| Compound | Symmetry | Case | Functional | Remark | Result |
|---|---|---|---|---|---|
| BiNS2Cl6 | Immm, no. 71 | - | GW (G₀W₀@HSE06) | - | computed lowest direct band-gap energy E_dir 3.042 eV |
| TlZn2Y | Cmcm, no. 63 | - | r²SCAN | - | density ρ 8.562 g/cm^3; nearest-neighbor distance averaged over all atoms 2.701 Å; lattice parameter a 4.561 Å; lattice constant b 10.75 Å; lattice parameter c 6.709 Å; mean Tl-site bond distance (CN = 11) 3.065 Å |
| Ti2TaSi3C6 | P3m1, no. 156 | - | PET-OMat-S (machine-learned potential) | - | min. optical phonon freq. at Γ (imag. as negative) 55.00 cm⁻¹ |
| AlBa2O4 | I4/mmm, no. 139 | - | r2SCAN+SOC | - | mean atomic volume 14.6 Å^3/atom |
| Mo3WS4Te4 | P-6m2, no. 187 | - | HSE06+D3(BJ) | doubtful: it includes the strain energy of another functional's geometry | ΔE_f -0.58 eV atom⁻¹ |
| Mn6GaGe | P-6m2 | - | PBEsol | - | transverse sound velocity v_t of the polycrystalline aggregate 2.174 km/s; Debye temperature (elastic) 325.8 K |
| Cu9Ca2Sr | R-3m, no. 166 | biaxial ε_∥ = -2%, (0001) plane | WC | - | DOS within ~0.4 eV of E_F 0.442 states/eV per atom |
| MnCs2F5 | P4/mmm, no. 123 | +1.5% biaxial strain in (001), no Poisson relaxation | PBEsol | not the ground state | maximum site-projected spin moment 3.645 μ_B; spin-orbit-induced magnetic anisotropy energy (positive for an easy axis) 0.130 meV per atom; volumetric magnetocrystalline anisotropy K_mc (positive for easy axis, negative for easy plane) 0.958 MJ/m³; M_orb for the most magnetic atomic species -0.033 μ_B; E(ε) − E(0) 0.347 meV per atom; half-trace of the in-plane stress tensor (compression negative) 0.604 GPa |